DFT results

[r2SCAN meta-GGA] 2H-MoS2 (P63/mmc), O on S's site next to P on S's site, 2H polytype, at the measured lattice, charge -1: mean QTAIM charge q(Mo) of 3 atoms 1.8 Å from the centre of the defect = 1.30 e, mean QTAIM charge q(S) of 6 atoms 3.4 Å from the centre of the defect = -0.65 e, mean QTAIM charge q(S) of 6 atoms 3.6 Å from the centre of the defect = -0.65 e
[DD-PBE0] F interstitial defect in a low-density amorphous InGaZnO4 network (5.53 g cm⁻³), fluoride bridging three Zn atoms when the charge is -1, Zn–F bonds 1.96 Å, 2.09 Å and 2.18 Å long, E_F at the conduction band bottom, F chemical potential taken from ½F2 (remark: a learned potential made the glass; not checked against measurements; one site in one model; includes a lasting rearrangement of the glass): defect formation energy, q = -1 = -4.17 eV
[r2SCAN-D4//ωB97X-D3(BJ)] gas-phase dissociative ionization e⁻ + GeH2(OMe) → GeH2⁺ (as loosely held pieces) + OCH3 + 2 e⁻ (remark: not checked against measurements): thermodynamic threshold energy at 0 K = 11.57 eV
[RPBE ΔSCF on r2SCAN+rVV10 geometries] O(2×2)/Ru(0001) surface with hcp-site O at 1/4 ML coverage, C atom (bonded to 2 H and 2 C; one of 2 alike) of intact adsorbed (benzene)(1,3-cyclohexadiene)ruthenium, 0.99 nm⁻² coverage (remark: not checked against measurements; the hole is probably overscreened in this small cell): core-level C 1s binding-energy shift (relative to C bonded to 2 H and 2 C in gaseous Ru(C6H6)(chd), after adding the adsorbate-free surface's work function) = -0.31 eV
[DD-PBE0 on HSE06 geometries] monoclinic zirconium dioxide, C-vacancy pair (C_O–V_O), charge -1, spin 1/2, on the O site with 4 Zr at a mean 2.21 Å and the O site with 3 Zr at a mean 2.09 Å, about C1 symmetry, nucleus: Zr with 7 O at 2.06 to 2.28 Å, 3.39 Å from the atom with the most spin (remark: not checked against measurements): quadrupole interaction constant eQV_zz/h for zirconium-91 = -24.7 MHz
[r2SCAN+rVV10] amorphous sp²-bonded BN, one Kr atom, at one cell's bottleneck, in a ring of 7 B and 7 N atoms, centred 1.55 Å from the nearest atom of the undisturbed glass, closest contact Kr to B 2.43 Å, at the transition state (remark: the glass is a bond-switching model; bonds of the glass change): highest harmonic vibrational wavenumber of the guest in the rigid glass = 260 cm-1, 2nd highest harmonic vibrational wavenumber of the guest in the rigid glass = 170 cm-1
[ωB97M-V//ωB97X-D3(BJ)] gas-phase negative ion formation via e⁻ + NiHBr → NiH + Br⁻ (remark: not checked against measurements): thermodynamic threshold energy at 0 K = -0.48 eV
[HSE06 hybrid DFT] monoclinic HfO2(001) on amorphous SiO2, O atom (bonded to 1 H at 0.97 Å and 2 Hf at 2.19 Å; bonded to the added H; 0.7 Å into the monoclinic HfO2 from the interface) at an O vacancy with added 2 H (charge +4; 1.6 Å into the monoclinic HfO2 from the interface) in a stack (remark: one small model of the interface; the passivant doesn't stay bonded at the defect): q_O (IAO, ground state) = -0.79 e
[r2SCAN ΔSCF on r2SCAN+rVV10 geometries] OH-terminated α-cristobalite SiO2(101) bearing 4.9 single Si–OH groups per square nanometer, Hf atom (in Cl2HHfO; bonded to O and 2 Cl, and to 2 O of the surface) of the adsorbed product of the step O-HfCl3* + H2O → O-HfCl2(OH)* + HCl (earlier: HfCl4 binds at O-H and loses Cl as HCl), 0.61 nm⁻² coverage (remark: not checked against measurements; the product may have lower forms; less sure for a transition metal in a compound): E_B(Hf 4f7/2) − E_B(Hf 4f7/2 of Hf bonded to 4 Cl in gas-phase HfCl4) = -0.96 eV, initial-state part of BE(Hf 4f7/2) − BE(4f7/2 of Hf bonded to 4 Cl in HfCl4 gas) = -0.52 eV, final-state term of ΔBE(Hf 4f7/2) vs. gas-phase HfCl4 (reference Hf bonded to 4 Cl) = -0.44 eV
[ωB97M-V//PBE0-D3(BJ)] gaseous VBr3 (remark: the program warned about an electronic state): multiplicity (2S + 1) of the ground state = 3
[r2SCAN+rVV10] one K atom on free-standing monolayer 1H-WS2 with two S vacancies, one in each face and as close as they can be (remark: not checked against measurements): penetration barrier through the sheet from the landing site = 9.23 eV
[HSE06-D3(BJ)//r2SCAN+rVV10] amorphous AlF3 (a-AlF3), reaction Al* + F* + Hhfac(g) → Al(hfac)* + HF(g) at a top Al atom (originally bonded to 5 F), 1.39 nm² surface cell (remark: not checked against measurements; one site of one small amorphous model): ΔE_rxn for the ligand-uptake step = -0.31 eV